Simulation summary

- La2RhSn3 (Cm): r2SCAN spectral reflectance R(λ) at 450 nm 49 %, spectral reflectance R(λ) at 550 nm 50 %, spectral reflectance R(λ) at 633 nm 55 %, spectral reflectance R(λ) at 650 nm 55 %
- WCrRh6 (P4/mmm): r2SCAN spectral reflectance R(λ) at 450 nm 66 %, spectral reflectance R(λ) at 550 nm 69 %, spectral reflectance R(λ) at 633 nm 68 %, spectral reflectance R(λ) at 650 nm 67 %
- Ba3Pd2Zn3 (Cmcm): r2SCAN spectral reflectance R(λ) at 450 nm 51 %, spectral reflectance R(λ) at 550 nm 55 %, spectral reflectance R(λ) at 633 nm 58 %, spectral reflectance R(λ) at 650 nm 59 %
- Mg4AuGa (R-3m): r2SCAN spectral reflectance R(λ) at 450 nm 61 %, spectral reflectance R(λ) at 550 nm 40 %, spectral reflectance R(λ) at 633 nm 73 %, spectral reflectance R(λ) at 650 nm 75 %
- La2CuSi (Amm2): r2SCAN spectral reflectance R(λ) at 450 nm 49 %, spectral reflectance R(λ) at 550 nm 54 %, spectral reflectance R(λ) at 633 nm 51 %, spectral reflectance R(λ) at 650 nm 50 %
- SrAgZnGa2 (I-4m2): r2SCAN spectral reflectance R(λ) at 450 nm 52 %, spectral reflectance R(λ) at 550 nm 55 %, spectral reflectance R(λ) at 633 nm 58 %, spectral reflectance R(λ) at 650 nm 56 %
- LaNiAuSn2 (P4/nmm): r2SCAN spectral reflectance R(λ) at 450 nm 43 %, spectral reflectance R(λ) at 550 nm 51 %, spectral reflectance R(λ) at 633 nm 50 %, spectral reflectance R(λ) at 650 nm 50 %
- La4As3Se (I4/mmm): r2SCAN+rVV10 spectral reflectance R(λ) at 450 nm 30 %, spectral reflectance R(λ) at 550 nm 31 %, spectral reflectance R(λ) at 633 nm 31 %, spectral reflectance R(λ) at 650 nm 31 %
- Zr2Ni5Ir (Pbam): r2SCAN spectral reflectance R(λ) at 450 nm 62 %, spectral reflectance R(λ) at 550 nm 61 %, spectral reflectance R(λ) at 633 nm 62 %, spectral reflectance R(λ) at 650 nm 61 %
- La2ThRe2N6 (I4/mmm): r2SCAN spectral reflectance R(λ) at 450 nm 31 %, spectral reflectance R(λ) at 550 nm 29 %, spectral reflectance R(λ) at 633 nm 38 %, spectral reflectance R(λ) at 650 nm 44 %
- Y2PdGa (P4/mmm): r2SCAN spectral reflectance R(λ) at 450 nm 44 %, spectral reflectance R(λ) at 550 nm 52 %, spectral reflectance R(λ) at 633 nm 55 %, spectral reflectance R(λ) at 650 nm 55 %
- Mg4PdCu (I422): r2SCAN spectral reflectance R(λ) at 450 nm 74 %, spectral reflectance R(λ) at 550 nm 82 %, spectral reflectance R(λ) at 633 nm 82 %, spectral reflectance R(λ) at 650 nm 82 %
- ordered HfGa0.5Al2.5 (Pbam): r2SCAN spectral reflectance R(λ) at 450 nm 50 %, spectral reflectance R(λ) at 550 nm 45 %, spectral reflectance R(λ) at 633 nm 50 %, spectral reflectance R(λ) at 650 nm 53 %
- TaNb2Ga (P4/mmm): r2SCAN spectral reflectance R(λ) at 450 nm 53 %, spectral reflectance R(λ) at 550 nm 57 %, spectral reflectance R(λ) at 633 nm 62 %, spectral reflectance R(λ) at 650 nm 62 %
- Pd4Au2Zn3 (C2/m): r2SCAN spectral reflectance R(λ) at 450 nm 53 %, spectral reflectance R(λ) at 550 nm 59 %, spectral reflectance R(λ) at 633 nm 64 %, spectral reflectance R(λ) at 650 nm 64 %
- Y12Ni5Sn (Immm): r2SCAN spectral reflectance R(λ) at 450 nm 50 %, spectral reflectance R(λ) at 550 nm 52 %, spectral reflectance R(λ) at 633 nm 51 %, spectral reflectance R(λ) at 650 nm 52 %
- Nb4C3N (P2/c): r2SCAN spectral reflectance R(λ) at 450 nm 39 %, spectral reflectance R(λ) at 550 nm 60 %, spectral reflectance R(λ) at 633 nm 70 %, spectral reflectance R(λ) at 650 nm 72 %
- RbHgTe (Imm2): r2SCAN+rVV10 spectral reflectance R(λ) at 450 nm 29 %, spectral reflectance R(λ) at 550 nm 29 %, spectral reflectance R(λ) at 633 nm 30 %, spectral reflectance R(λ) at 650 nm 31 %
- LaMgCoAl2 (P4/mmm): r2SCAN spectral reflectance R(λ) at 450 nm 47 %, spectral reflectance R(λ) at 550 nm 50 %, spectral reflectance R(λ) at 633 nm 48 %, spectral reflectance R(λ) at 650 nm 47 %
- Sc4GeN3 (P63/mmc): r2SCAN spectral reflectance R(λ) at 450 nm 34 %, spectral reflectance R(λ) at 550 nm 37 %, spectral reflectance R(λ) at 633 nm 44 %, spectral reflectance R(λ) at 650 nm 45 %
- Sc3Ni8Al (R3m): r2SCAN spectral reflectance R(λ) at 450 nm 55 %, spectral reflectance R(λ) at 550 nm 56 %, spectral reflectance R(λ) at 633 nm 63 %, spectral reflectance R(λ) at 650 nm 65 %
- ordered Ta0.75Nb0.25 (P4/mmm): r2SCAN spectral reflectance R(λ) at 450 nm 45 %, spectral reflectance R(λ) at 550 nm 39 %, spectral reflectance R(λ) at 633 nm 51 %, spectral reflectance R(λ) at 650 nm 56 %
- SrCaAu (I4mm): r2SCAN spectral reflectance R(λ) at 450 nm 45 %, spectral reflectance R(λ) at 550 nm 77 %, spectral reflectance R(λ) at 633 nm 76 %, spectral reflectance R(λ) at 650 nm 75 %
- ScIr2PdB (P4/mmm): r2SCAN spectral reflectance R(λ) at 450 nm 47 %, spectral reflectance R(λ) at 550 nm 55 %, spectral reflectance R(λ) at 633 nm 55 %, spectral reflectance R(λ) at 650 nm 54 %